Calculated properties

ordered GaP0.2As0.6Sb0.2 (Cm) by PBEsol -> me* 0.03 m₀
LN-type ZnTiO3, ε_[1-100] = +1.5%, uniaxial by PBE (remark: doubtful) -> me* 2.11 m₀
ordered GaTe0.25Se0.75 (P3m1), ε_[0001] = +0.5%, uniaxial by r2SCAN+D3(BJ) -> me* 0.12 m₀
WSnO4 (Pnna) by PBEsol -> me* 1.66 m₀
AlCl3, sheet, +2% biaxial strain in its plane by r2SCAN (remark: doubtful) -> me* 1.67 m₀
ordered Sc0.4In0.2Al0.4N (R3m), ordered R3m structure with 12% unlike-atom pairs by PBEsol -> me* 0.58 m₀
Ba2BiTaO6 (Pmm2), ε_[001] = +2%, uniaxial by PBE -> me* 1.17 m₀
Sc2InBN4 (P2/m) by PBEsol (remark: doubtful: the gap is so narrow that the bands may be inverted) -> me* 0.29 m₀
BaAlBO3F2 (P-62c), -0.5% biaxial strain in the (0001) plane by PBEsol -> me* 0.45 m₀
Mg2GeZnO4 (P4mm) by AM05 -> me* 0.42 m₀
LiCrAsBr (P3m1) by revPBE -> me* 0.99 m₀
ordered Ta0.75Nb0.25NO (Cm), +2% biaxial strain parallel to (001) by PBEsol -> me* 1.16 m₀